TaBeB [P-6m2, no. 187], wavelength: 633, thickness: 10 by PBEsol, from the optical spectrum => Drude plasma frequency 1.88 eV
Mg2Pt [Pnma, no. 62] by r²SCAN, from the optical spectrum => Drude plasma frequency 6.37 eV
Hg3TaS2 [R3m, no. 160], wavelength: 633, thickness: 10 by r²SCAN, from the optical spectrum => Drude plasma frequency 3.04 eV
PdSn [Pnma] by r²SCAN, from the optical spectrum => Drude plasma frequency 5.25 eV
IrO2 [Pbcn] by r²SCAN, from the optical spectrum => Drude plasma frequency 2.56 eV
Dy2Sc3S6 [C2/m, no. 12] by r²SCAN, from the optical spectrum => Drude plasma frequency 4.31 eV
YB2C [P42/mbc, no. 135] by r²SCAN+rVV10, from the optical spectrum => Drude plasma frequency 2.20 eV
MgAuIn [P-62m, no. 189] by r²SCAN, from the optical spectrum => Drude plasma frequency 6.55 eV
Pd5HgSe [P4/mmm, no. 123] by r²SCAN, from the optical spectrum => Drude plasma frequency 2.96 eV
YThSbTe [R3m, no. 160] by r²SCAN, from the optical spectrum => Drude plasma frequency 4.48 eV
PaWBeB [P212121, no. 19], wavelength: 633, thickness: 10 by r²SCAN, from the optical spectrum => Drude plasma frequency 2.09 eV
CsCl-type YPd, wavelength: 633, thickness: 10 by PBE, from the optical spectrum => Drude plasma frequency 6.23 eV
RbRh2Bi2 [I4/mmm, no. 139] by r²SCAN+rVV10, from the optical spectrum => Drude plasma frequency 3.15 eV
BaSn [Pm-3m, no. 221] by r²SCAN, from the optical spectrum => Drude plasma frequency 5.13 eV
Zr3Si2 [P4/mbm, no. 127], wavelength: 633, thickness: 10 by PBEsol, from the optical spectrum => Drude plasma frequency 3.73 eV
Nb5N7 [Immm, no. 71], wavelength: 633, thickness: 200 by PBEsol, from the optical spectrum => Drude plasma frequency 4.47 eV
PdPt2In6 [P-3m1, no. 164] by r²SCAN, from the optical spectrum => Drude plasma frequency 7.58 eV
Mg2AuAl3 [R-3m, no. 166] by r²SCAN, from the optical spectrum => Drude plasma frequency 7.17 eV
Zr2CHF [P3m1, no. 156] by r²SCAN+rVV10, from the optical spectrum => Drude plasma frequency 1.79 eV
MgPdSn [P63mc, no. 186], wavelength: 633, thickness: 10 by PBEsol, from the optical spectrum => Drude plasma frequency 6.60 eV
MgPdPb [F-43m, no. 216] by r²SCAN, from the optical spectrum => Drude plasma frequency 7.05 eV
KTcO3 [Pm-3m], wavelength: 633, thickness: 20 by PBEsol, from the optical spectrum => Drude plasma frequency 5.61 eV
antiperovskite Ni3GaC by r²SCAN, from the optical spectrum => Drude plasma frequency 4.06 eV
Ba4Ti5P2O9 [P4/mmm, no. 123] by r²SCAN, from the optical spectrum => Drude plasma frequency 2.25 eV
Na7TlSe2 [I4/mmm, no. 139] by r²SCAN+rVV10, from the optical spectrum => Drude plasma frequency 2.78 eV
Y2Mo3Sn4 [P21/c, no. 14], wavelength: 190, thickness: 10 by r²SCAN, from the optical spectrum => Drude plasma frequency 1.52 eV
Zr3P2Te [R-3m] by r²SCAN, from the optical spectrum => Drude plasma frequency 3.58 eV
InZrS2 [R-3m, no. 166] by r²SCAN, from the optical spectrum => Drude plasma frequency 4.18 eV
BaSr [Pm-3m] by r²SCAN, from the optical spectrum => Drude plasma frequency 2.33 eV
Nb2Te [P4/nmm, no. 129] by r²SCAN, from the optical spectrum => Drude plasma frequency 2.41 eV
Li6Zr2Pt4Cd3 [I4/mmm], wavelength: 633, thickness: 10 by PBEsol, from the optical spectrum => Drude plasma frequency 5.31 eV
Li2MgPb3 [P4/mmm, no. 123] by r²SCAN, from the optical spectrum => Drude plasma frequency 8.30 eV